{"formula": "defect chalcopyrite Ga2HgSe4", "xc": "GW (G₀W₀@r²SCAN)", "theoretical Eg^dir [eV]": 2.13, "Z factor at the valence band edge": 0.77, "quasiparticle renormalization factor Z at the CBM": 0.79, "theoretical fundamental gap including spin–orbit effects [eV]": 2.00, "theoretical minimum vertical band gap in the presence of SOC [eV]": 2.00, "measured": "smallest direct gap = 1.95 eV (thiogallate, 300 K, optical), band gap = 1.95 eV (300 K, unpolarized, optical absorption)"}
{"formula": "BiNb3O24P6", "sg": "R3", "xc": "HSE06 hybrid DFT", "theoretical Eg^dir [eV]": 3.75, "theoretical fundamental gap including spin–orbit effects [eV]": 3.70, "theoretical minimum vertical band gap in the presence of SOC [eV]": 3.70}
{"formula": "Mg3IrCu2In3", "sg": "P-62m", "xc": "r2SCAN meta-GGA", "number of electrons in occupied 5d states per Ir atom": 8.5, "Ir 5d-band center vs. EF (occupied states) [eV]": -2.36, "number of electrons in occupied 3d states per Cu atom": 9.8, "Cu 3d-band center vs. EF (occupied states) [eV]": -3.21, "number of electrons in occupied 5s states per In atom": 1.4, "In 5s-band center vs. EF (occupied states) [eV]": -5.79}
{"formula": "Sc4AuZn3", "sg": "P4/mmm", "xc": "r2SCAN meta-GGA", "DOS at EF with SOC [per eV per atom]": 0.56}
{"formula": "AsBr2Ca4Sb", "sg": "P2/m", "xc": "r²SCAN+rVV10", "distance between the nearest calcium and arsenic atoms [Å]": 2.90, "distance between the nearest calcium and antimony atoms [Å]": 3.01, "distance between the nearest calcium and bromine atoms [Å]": 3.19}
{"formula": "C2GeSbV4", "sg": "P-6m2", "xc": "r2SCAN meta-GGA", "net magnetization [T]": 0.12, "spin polarization P at the Fermi energy [%]": 14}
{"formula": "CoRu2W", "sg": "P4/mmm", "xc": "r2SCAN meta-GGA", "volume per atom [Å^3/atom]": 13.3}
{"formula": "F5FePb", "sg": "C2/c", "xc": "r²SCAN+U", "conduction-band effective mass [m_0]": 35.00}
{"formula": "Cr4V3W", "sg": "P4/mmm", "xc": "r2SCAN meta-GGA", "DOS at the Fermi level [per eV per atom]": 0.75}
{"formula": "As2W", "sg": "Cmc21", "xc": "r2SCAN meta-GGA", "hyperbolic bandwidth [eV]": 0.00, "avg. Im ε_inter for λ from 800 to 2500 nm": 19}
{"formula": "Mg11PtY", "sg": "C2/m", "xc": "r2SCAN meta-GGA", "B0 [GPa]": 49}
{"formula": "CrNbZr", "sg": "Imma", "xc": "r2SCAN meta-GGA", "minimum Cr–Cr interatomic distance [Å]": 2.68, "distance between the nearest niobium and chromium atoms [Å]": 2.69, "distance between the nearest zirconium and chromium atoms [Å]": 3.12}